We ran ωB97M-V//ωB97X-D3(BJ) on the reaction of Ni(dmap)2 with CH<sub>3</sub> in the gas phase to form Ni(CH<sub>3</sub>N(CH<sub>3</sub>)CHCH(CH<sub>3</sub>)O)(dmap) + CH<sub>4</sub> (dmap: 1-dimethylamino-2-propoxide) (remark: this method missed its lab check on activation energies) and found that its enthalpy barrier at 298 K with respect to the free reactants on the doublet potential energy surface is 45.6 kJ mol⁻¹.
We ran RPBE on r2SCAN+rVV10 geometries on a ferroelectric Pca2_1 ZrO<sub>2</sub>(001) film sandwiched between W(110) electrodes under short-circuit conditions (8 cation planes, bcc W electrodes strained to the film, abrupt interfaces, single domain, P relative to cubic fluorite, top interface with 1/2 O removed and 1/2 F added per outermost cation, P pointing toward the top interface) (remark: the same calculation in HSE06 missed its lab check) and found that its electron injection barrier at the electrode from which the polarization points away is 1.37 eV, its electron barrier Φ<sub>e</sub> at the interface with positive bound polarization charge is 1.35 eV, its Φ<sub>p</sub> (P pointing away from the interface) is 2.58 eV and its Φ<sub>p</sub> (P pointing toward the interface) is 2.60 eV.
We ran r2SCAN+rVV10 on a 6-atom Mo cluster on hydroxylated monoclinic HfO2(-111), with 2.3 terminal OH and 2.3 bridging OH per nm² (lowest form found, unreacted with the surface) (remark: this method missed its lab check; the intact adatom is only metastable; rests on an intact structure that is metastable against reacting with the surface) and found that its cluster binding energy per atom vs. separated adatoms on the surface (positive = bound) is 2.23 eV and its energy cost of splitting off one atom as an isolated adatom is 3.05 eV.
When the reaction Al(MeCp)Cl2* → AlCl2* + (MeCp)* on D023-ZrAl3(110) is calculated with non-spin-polarized r2SCAN+rVV10//rev-vdW-DF2 in VASP (remark: the same calculation in rev-vdW-DF2 missed its lab check; these minima needn't be the lowest), the forward reaction barrier relative to the local minimum directly before the TS is 0.117 eV and the E<sub>TS</sub> − E(local minimum just after the TS) is 0.085 eV.
We ran rev-vdW-DF2 on the band of the Ge-Si stretch of SiH3 bonded to Ge (one mode per cell) at the reacting site after the step SiH3Cl(g) → SiH3* + Cl* (at neighbouring atoms of two dimers in one row (bare Ge and bare Ge)) on (2×1) Si(001) with H termination everywhere else (2.4 nm² surface cell) (remark: not checked against measurements; the product may have lower forms) and found that its per-cell infrared absorption intensity for light polarized normal to the surface is 0.0 km/mol.
We ran harmonic transition-state theory on optB88-vdW//rev-vdW-DF2 on the reaction SiH3Cl* → SiH3* + Cl* on Co/Si-terminated CoSi(100) precovered with 8.5 Cl per nm² (1.17 nm² cell) (remark: the same calculation in rev-vdW-DF2 missed its lab check on clean surfaces' barriers; the surface itself rearranges; an adsorbed state may be short-lived; the saddle has no imaginary mode on a rigid slab; the layer rearranges into a higher form than its reference, and a lower one may exist) and found that its log10 k<sub>fwd</sub> (s⁻¹) at 200 °C is -29.0, its log10 k<sub>fwd</sub> (s⁻¹) at 300 °C is -22.2 and its log10 k<sub>fwd</sub> (s⁻¹) at 400 °C is -17.4.
We ran PBE0-D3(BJ)//ωB97X-D3(BJ) on the reaction MoO<sub>2</sub>I<sub>2</sub>(g) + SiH<sub>2</sub>Cl<sub>2</sub>(g) → MoO<sub>2</sub>(SiHCl<sub>2</sub>)I(g) + HI(g) (remark: not checked against measurements) and found that its enthalpy barrier at 298 K with respect to the free reactants on the singlet potential energy surface is 141.9 kJ mol⁻¹.
We ran DFT (PBEsol) on the band of the antisymmetric deformation of CH3 bonded to Si (6 modes per cell) at the reacting site before the step O-SiMe3* + TiCl4 → O-TiCl3* + SiMe3Cl (earlier: SiMe3(NMe2) binds at O-H and loses NMe2 as HNMe2) on hydroxylated α-Al<sub>2</sub>O<sub>3</sub>(0001) surface with 15.3 bridging OH groups per nm² (1.4 nm² surface cell) (remark: not checked against measurements) and found that its per-cell infrared absorption intensity for light polarized normal to the surface is 11 km/mol.
We ran r2SCAN+rVV10 on rev-vdW-DF2 geometries on an ordered monolayer of the alcohol C8H18O (R-OH → RO* + H*, R = octyl, H* on a surface anion) on bare w-ZnO(10-10) (remark: not checked against measurements; a small difference, which magnifies errors; at one density or more, protons moved, so the layer isn't quite the equation's product) and found that its reaction energy per additional molecule as coverage goes from 2.98 to 3.98 nm⁻² (negative if favourable) is -2.1 eV and its reaction energy per additional molecule as coverage goes from 3.98 to 4.47 nm⁻² (negative if favourable) is -1.9 eV.
We ran harmonic transition-state theory on r2SCAN+rVV10//rev-vdW-DF2 on the reaction Ru(CH3CH(CH2)CH3)Cl(CO)3* → RuCl(CO)3* + CH3CH(CH2)CH3* on Al/Ru-terminated RuAl(110) (remark: the same calculation in rev-vdW-DF2 missed its lab check on barriers; a ligand is bound by another atom than usual; only an estimate, as no saddle converged; the slab's lower magnetic state isn't used) and found that its log10 k<sub>fwd</sub> (s⁻¹) at 200 °C is -6.3, its log10 k<sub>fwd</sub> (s⁻¹) at 300 °C is -2.9 and its log10 k<sub>fwd</sub> (s⁻¹) at 400 °C is -0.6.
When an ordered monolayer of the amine C10H6F17N (R-NH2 → RNH2*, R = 1H,1H,2H,2H-perfluorodecyl) on bare m-ZrO<sub>2</sub>(-111) surface (areal density 2.25 nm⁻², 1-molecule supercell) is calculated with optB88-vdW on rev-vdW-DF2 geometries (remark: not checked against measurements), the per-molecule reaction energy ΔE<sub>r</sub> (from the uncoated surface and gaseous reactant, ΔE<sub>r</sub> < 0 favorable) is -2.53 eV.
When vanadium on the Ga site in zinc-blende GaP (F-43m) (total magnetic moment 2 μB for q = 0 and 3 μB for q = -1) is calculated with r2SCAN meta-GGA (remark: such values missed their lab check), the PL band width W(0 K) for electron capture by the 0 state is 0.14 eV and the spectral width of the emission at T = 0 K (h⁺ capture, initial q = -1) is 0.15 eV.
When the second transition state in the aqueous cleavage of the Si-O bond of SiF-O at a bridgehead of the cage Si(OSiH2O)3SiH (a cluster model of SiO2) by HF2⁻ (3 further explicit waters, etchant at 1 mol/L, associative path; at this point: Si-O breaks and H transfer) is calculated with B3LYP-D4/C-PCM, the d(Si–O) for the bond to the leaving group is 2.224 Å and the abs(ν<sub>imag</sub>) is 141 cm⁻¹.
We ran HSE06 hybrid DFT on the complex formed by a C-on-Si antisite and a C-on-Si antisite in 4H-SiC (most stable geometry for each charge state) (remark: a charge isn't stable at this strain; not checked against measurements) and found that its ε(+2/+1) − E<sub>VBM</sub> at ΔV/V = -1.5% (hydrostatic) is 0.150 eV and its defect level E(+2/+1) − E<sub>v</sub>, (001) biaxial strain of -2% is 0.103 eV.
When Rh(CH<sub>2</sub>CHCH<sub>2</sub>)<sub>3</sub> on NH/Rh(211) at a precoverage of 7.9 NH/nm² (supercell area of 1.78 nm²) is calculated with rev-vdW-DF2 (remark: an adsorbed state may be short-lived), the nearest-neighbor distance from adsorbate Rh to surface Rh is 2.60 Å, the minimum adsorbate–surface C–Rh distance is 2.07 Å, the longest Rh–C bond in the adsorbed species is 2.19 Å and the longest carbon-carbon bond length in the adsorbate is 1.48 Å.
When the cleavage of adsorbed NiCl<sub>2</sub> to adsorbed NiCl plus adsorbed Cl on Ni-terminated δ-Ni<sub>2</sub>Si(100) (b < a < c) precovered to 22.9 Ni per nm² (supercell area of 1.05 nm²) is calculated with r2SCAN+rVV10//rev-vdW-DF2 (remark: this method puts whole depositions too far uphill; a bond is so stretched that an adsorbate may be little more than its pieces; may include the slab's own magnetism; an adsorbed state may be short-lived; it may split as it lands), the reaction energy with each species adsorbed separately is -0.10 eV.
We ran HSE06 hybrid DFT on migration of the Cl<sub>O</sub>–V<sub>O</sub> pair in wurtzite BeO (path: the lowest for long-range travel within one plane, charge +3) (remark: the pair may not be bound; a rival form or path lies close; not checked against measurements) and found that its lowest principal component of the activation elastic dipole tensor, transition state minus the orientation average of the ground state (positive if the crystal expands) is -1.4 eV, its second-largest eigenvalue of the migration dipole tensor P<sub>sad</sub> − ⟨P<sub>gs</sub>⟩, ground state averaged over its orientations, positive sign for dilation is 0.6 eV and its maximum eigenvalue of the elastic dipole difference P<sub>saddle</sub> − ⟨P<sub>gs</sub>⟩, with ⟨ ⟩ the average over orientations (positive = expansive) is 12.0 eV.
When the C-Cl pair, with C interstitial and Cl substituting off-center for Ru, in Ru (P6<sub>3</sub>/mmc) (supercell of 96 sites, d(C–Cl) = 2.46 Å, no host neighbors in common, CN(C–Ru) = 5, CN(Cl–Ru) = 3) is calculated with RPBE on rescaled r2SCAN geometries (remark: not checked against measurements; may include binding to the vacancy beside Cl; the interaction reaches far, so further shells and periodic images may matter), the pair binding energy (positive when binding is favorable) is 0.479 eV.
We ran vdW-DF2 on O<sub>2</sub> adsorbed on a bare TiC(100) slab (coverage 0.82 × 10¹⁴ cm⁻², molecular state) (remark: the same calculation in r2SCAN+rVV10 missed its lab check; at best metastable, as a reacted form is lower in r2SCAN+rVV10) and found that its adsorption energy, negative when adsorption is favourable is -1.21 eV.
We ran r2SCAN meta-GGA on interstitial H near the interface of Al2O3 on cation-terminated In0.5Ga0.5As(001) (4.4 Å into the amorphous Al2O3 from interface 1, the upper cation-terminated (001) face of In0.5Ga0.5As against Al2O3, bonded to 1 O at charge +1, bonded to 1 Al at charge -1) (remark: one site in one model; not converged with the cell's size; its depth differs with its charge; the same calculation in HSE06 missed its lab check) and found that its effective electron correlation energy, U_eff, of the defect in charge state 0 is -4.29 eV.
When the reaction Sc(Me-amd)3(g) + SiH3CH3(g) → ScSi(s) + 3 C2H4(g) + 6 HCN(g) + 11/2 H2(g) + CH4(g) (Me-amd: N,N'-dimethylacetamidinate) is calculated with ωB97M(2) with measured sublimation enthalpies and rev-vdW-DF2's formation energy of the solid (remark: the same calculation in ωB97M-V missed its lab check), the reaction enthalpy at 298 K is 11.69 eV.
When antipolar Pbca-Hf<sub>0.5</sub>Zr<sub>0.5</sub>O<sub>2</sub> with 12.5% of the host cations replaced by lanthanum and 6.25% by tungsten (stress-free, Hf<sub>13</sub>Zr<sub>13</sub>La<sub>4</sub>W<sub>2</sub>O<sub>64</sub> SQS supercell, one configuration) is calculated with r2SCAN meta-GGA (remark: not checked against measurements), the E − E_Pca2_1 is 8.0 meV per formula unit.
We ran r2SCAN meta-GGA on BaF<sub>2</sub> (Fm-3m) (C1 (fluorite) structure, fully relaxed tensile deformation in the [110] direction) and found that its volumetric strain at a tensile strain of 1% is 0.4 %, its volumetric strain at a tensile strain of 2.5% is 0.9 %, its volumetric strain at a tensile strain of 5% is 2.0 %, its volumetric strain at a tensile strain of 7.5% is 3.1 %, its volumetric strain at a tensile strain of 10% is 4.3 % and its volumetric strain at a tensile strain of 12.5% is 5.7 %.
When the complex formed by C on the O site and Zn on the Ga site in beta-Ga<sub>2</sub>O<sub>3</sub> (C2/m) (charge state 0, 3-fold coordinated O site and 4-fold coordinated Ga site, C1 symmetry) is calculated with r2SCAN meta-GGA, the d(C–O) at the defect is 1.482 Å and the net spin magnetic moment is 1 μ_B.